Calculated properties

At the transition-state theory on optB88-vdW//r2SCAN+rVV10 level, the reaction O-[C10H23Si]* + Hf(NMe2)4 → O-Hf(NMe2)3* + [C10H23Si]NMe2 (Hf(NMe2)4 = tetrakis(dimethylamido)hafnium) at a full inhibitor layer of (dimethylamino)dimethyl(octyl)silane (bound by SiMe2(nOct)(NMe2) + H* → SiC10H23* + C2H7N; 2.8 per nm²) on amorphous SiO2 with 4.1 OH per nm² (1.45 nm² cell, gas at 10 Pa) (remark: not checked against measurements; one patch of a glass that a learned potential made; the slab has a lower form; with estimated vibrations) shows a log10 of the net turnover frequency in s⁻¹ at 150 °C, neglecting competing reactions of -27.1, a log10 of the net turnover frequency in s⁻¹ at 250 °C, neglecting competing reactions of -22.9 and a log10 of the net turnover frequency in s⁻¹ at 350 °C, neglecting competing reactions of -20.0. At the transition-state theory on r2SCAN+rVV10 level, the reaction RuCp2 → Ru(C5H5)* + C5H5* (RuCp2 = bis(cyclopentadienyl)ruthenium) on bare amorphous HfO2 (1.19 nm² cell, gas at 10 Pa) (remark: this method missed its lab check on sticking probabilities; an approximate top, which may be no true saddle; one patch of a glass that a learned potential made; the product can fall back, so it assumes a further step that takes 1 s) shows a log10 of the net turnover frequency in s⁻¹ at 150 °C, neglecting competing reactions of -7.7, a log10 of the net turnover frequency in s⁻¹ at 250 °C, neglecting competing reactions of -5.9, a log10 of the net turnover frequency in s⁻¹ at 350 °C, neglecting competing reactions of -6.8 and a log10 of the net turnover frequency in s⁻¹ at 450 °C, neglecting competing reactions of -7.7. At the transition-state theory on rev-vdW-DF2//r2SCAN+rVV10 level, the reaction Ru(EtCp)2 → C14H17Ru* + H* (by C-H scission, on the surface's metal atoms; Ru(EtCp)2 = bis(ethylcyclopentadienyl)ruthenium) at a full inhibitor layer of diethyl disulfide (bound by Et2S2 → 2 C2H5S*; 2.8 per nm²) on clean TiN (100) facet (1.78 nm² cell, gas at 10 Pa) (remark: not checked against measurements; from a constrained structure, not a true saddle; its electronic state is in doubt; the final products' energy is unknown; with estimated vibrations) shows a log10 of the net turnover frequency in s⁻¹ at 150 °C, neglecting competing reactions of -28.2, a log10 of the net turnover frequency in s⁻¹ at 250 °C, neglecting competing reactions of -23.0 and a log10 of the net turnover frequency in s⁻¹ at 350 °C, neglecting competing reactions of -19.5. At the transition-state theory on rev-vdW-DF2//r2SCAN+rVV10 level, the reaction [C4H9S]* + HfCpCl3 → Cl* + [C4H9S]Hf(C5H5)Cl2 (HfCpCl3 = trichloro(cyclopentadienyl)hafnium) at a full inhibitor layer of butanethiol (bound by BuSH → C4H9S* + ½ H2; 6.1 per nm²), less one molecule per cell, on clean W(110) (1.48 nm² cell, gas at 10 Pa) (remark: not checked against measurements; from a constrained structure, not a true saddle; the reference layer relaxed to a lower form; the separated products may be too high; with estimated vibrations) shows a log10 of the net turnover frequency in s⁻¹ at 150 °C, neglecting competing reactions of -19.8, a log10 of the net turnover frequency in s⁻¹ at 250 °C, neglecting competing reactions of -16.3 and a log10 of the net turnover frequency in s⁻¹ at 350 °C, neglecting competing reactions of -14.0. At the transition-state theory on rev-vdW-DF2//r2SCAN+rVV10 level, the reaction HfCp(NMe2)3 → Hf(C5H5)(NMe2)2* + NMe2* (HfCp(NMe2)3 = (cyclopentadienyl)tris(dimethylamido)hafnium) on Ru(0001)-(2×2)-O (0.25 ML, hcp sites) (1.01 nm² cell, gas at 10 Pa) (remark: this method missed its lab check on sticking probabilities; crowded by its periodic images; the adsorbed molecule has a nearly broken bond; the product can fall back, so it assumes a further step that takes 1 s) shows a log10 of the net turnover frequency in s⁻¹ at 150 °C, neglecting competing reactions of 4.1, a log10 of the net turnover frequency in s⁻¹ at 250 °C, neglecting competing reactions of 3.1, a log10 of the net turnover frequency in s⁻¹ at 350 °C, neglecting competing reactions of -0.3 and a log10 of the net turnover frequency in s⁻¹ at 450 °C, neglecting competing reactions of -2.8. According to transition-state theory on r2SCAN+rVV10, the reaction Ru(EtCp)2 → Ru(EtCp)* + EtCp* (Ru(EtCp)2 = bis(ethylcyclopentadienyl)ruthenium) at a full inhibitor layer of 1,2-ethanedithiol (bound by ethanedithiol → C2H5S2* + ½ H2; 6.1 per nm²), less one molecule per cell, on clean Cu(111) (1.48 nm² cell, gas at 10 Pa) (remark: not checked against measurements; a surface atom is drawn up, over an unknown barrier; from a constrained structure, not a true saddle; the final products' energy is unknown; the reference layer relaxed to a lower form; with estimated vibrations) has a log10 of the net turnover frequency in s⁻¹ at 150 °C, neglecting competing reactions of -33.6, a log10 of the net turnover frequency in s⁻¹ at 250 °C, neglecting competing reactions of -27.3 and a log10 of the net turnover frequency in s⁻¹ at 350 °C, neglecting competing reactions of -23.0.